Calculated properties

When neutral titanium on the aluminum site in gamma-titanium aluminide (P4/mmm) (supercell size: 32 atoms) is calculated with r2SCAN+rVV10, the density of states within about 0.4 eV of the Fermi level is 0.869 states/eV per atom.